Within r²SCAN+D3(BJ), triclinic C9H7P3 (P-1) is found to have a calculated band gap of 1.27 eV. monoclinic C10H6O6 (C2/c) (at 4.5 GPa) was studied in HSE06+D3(BJ), where its calculated band gap equals 3.08 eV. trigonal Ni2PdSn2 (P3m1) (+0.5% biaxial strain in the (0001) plane) was studied in GGA-PBEsol, where its calculated band gap equals 0.00 eV. Within HSE06+D3(BJ), C20H17N3O3 (P1) is found to have a calculated band gap of 4.10 eV. monoclinic AlAu3O6 (C2/m) was studied in DD-r²SCANH, where its calculated band gap equals 2.33 eV. Within r²SCAN, orthorhombic CoCu5Pd3 (Imm2) (at 5 GPa) is found to have a calculated band gap of 0.00 eV. KAsN2 (Fd-3m) was studied in WC, where its calculated band gap equals 0.00 eV. Within GGA-PBEsol, In2SnN (P63/mmc) is found to have a calculated band gap of 0.00 eV. hexagonal Pt2Al (P6_3/mmc) was studied in GGA-PBEsol, where its calculated band gap equals 0.00 eV. cubic AgAuSn (F-43m) was studied in r²SCAN, where its calculated band gap equals 0.00 eV. Within r²SCAN, tetragonal WV2O6 (P4_2/mnm) is found to have a calculated band gap of 0.00 eV. Within DD-r²SCANH, Sr4TeSe3 (I4/mmm) is found to have a calculated band gap of 3.42 eV.